According to HSE, the (112̄0) facet of Ta₂W₃ (space group R3̄m) (9.0 Å film) has an electron work function of 4.8 eV. According to MS-PBEl, a (001) film of SrMg2Ag (about 13 Å thick) has an electron work function of 3.2 eV. At the HSE06+D3(BJ) level, a sheet of NbNi2Te2Se (space group P21/m) (2 layers) shows an electron work function of 5.0 eV. At the HSE level, the (001) surface of WTaAs3 (space group C2/m) (8.0 Å film) shows an electron work function of 4.6 eV. According to optB88-vdW, the (010) facet of Pd₄BiAs₃ (space group Imm2) (6.0 Å film) has an electron work function of 5.1 eV. According to TM, a 2D sheet of Li₂OsCl₆ (space group R3̄) (1 layer) has an electron work function of 6.1 eV. At the r²SCAN level, the (100) facet of VSiSb (space group P4/nmm) (8.8 Å film) shows an electron work function of 4.4 eV. According to r2SCAN+SOC, the (110) facet of LaYInGa (space group P4mm) (5.2 Å film) has an electron work function of 3.0 eV. According to r²SCAN, the (110) facet of CoPt₅ (space group P4/mmm) (7.7 Å film) has an electron work function of 5.5 eV. According to r2SCAN+rVV10, the (100) facet of ZrPt₇Si₂ (space group I4/mmm) (7.9 Å film) has an electron work function of 5.1 eV. At the r2SCAN+SOC level, the (101̄0) facet of IrZnGa (space group P6̄2m) (20.5 Å film) shows an electron work function of 4.6 eV. At the GGA-PBEsol level, the (010) facet of ZrMoGe (space group Pnma) (5.3 Å film) shows an electron work function of 4.0 eV. At the GGA-PBEsol level, the (010) facet of Mg₄La₂PtCu (space group Amm2) (10.8 Å film) shows an electron work function of 3.3 eV. According to GGA-PBEsol, the (101) facet of La₄PdZn (space group P4/mcc) (9.3 Å film) has an electron work function of 2.9 eV. At the GGA-PBEsol level, the (101̄0) facet of Ti₂Sn (space group P6₃/mmc) (12.2 Å film) shows an electron work function of 4.2 eV. According to r2SCAN+rVV10, the (100) facet of BaIrNiAs₂ (space group I4̄m2) (6.0 Å film) has an electron work function of 3.5 eV. At the r²SCAN level, the (100) facet of Mg₄ScSe₅ (space group I4/mmm) (7.7 Å film) shows an electron work function of 3.2 eV. At the GGA-PBEsol level, a (110)-oriented slab of TiMoGe₄ (about 8 Å thick (on the ordered crystal's own axes), with Si for the outermost Ge) shows an electron work function of 4.4 eV. According to DFT-LDA, the (110) facet of Ga (space group Cmcm) (7.9 Å film) (remark: doubtful) has an electron work function of 4.0 eV. As measured, Ga (Cmce) has a work function of 4.32 eV (polycrystal, photoelectric effect). At the HSE level, the (101̄0) facet of Y₂ScGa₆ (space group P6/mmm) (19.0 Å film) shows an electron work function of 4.2 eV. At the GGA-PBEsol level, the (010) facet of Ba₂AuSe (space group Pmmn) (13.1 Å film) shows an electron work function of 2.5 eV. At the r²SCAN level, Br substituting for Te (Br(Te)) (site 2 of 3) in a sheet of Bi₂Te₃ (1 in 18) (remark: doubtful) shows an electron work function of 4.1 eV. According to r2SCAN+rVV10, the (11-20) surface of CoPtNi2Si5 (space group P3m1) (3.7 Å film) has an electron work function of 4.5 eV. At the r²SCAN level, the (001) facet of PdBiSe (space group P2₁3) (9.6 Å film) shows an electron work function of 4.5 eV. According to GGA-PBEsol, a (001) film of SrIr4Ga2Ge4 (about 9 Å thick (on the ordered crystal's own axes), with Si for the outermost Ge) has an electron work function of 4.6 eV. According to HSE, the (101̄0) facet of Ti₄Ir₃ (space group P6₃/m) (12.9 Å film) has an electron work function of 3.7 eV. According to HSE, the (0001) facet of D019 MoIr₃ (6.6 Å film) has an electron work function of 5.5 eV. According to optB88-vdW, the (110) facet of Y₃PdZn₂ (space group P4/mmm) (9.9 Å film) has an electron work function of 3.5 eV. At the HSE level, the (112̄0) facet of LaPdGaAl (space group R3m) (4.2 Å film) shows an electron work function of 3.7 eV. According to vdW-DF3-opt1, the (010) surface of IrBiP (space group P21/c) (9.4 Å film) has an electron work function of 4.8 eV. According to BEEF-vdW, the (110) facet of Sc₂IrAl (space group P4/mmm) (11.6 Å film) has an electron work function of 4.2 eV. According to r²SCAN, the (100) facet of ScPd₅Ag₂ (space group I4/mmm) (8.0 Å film) has an electron work function of 4.5 eV.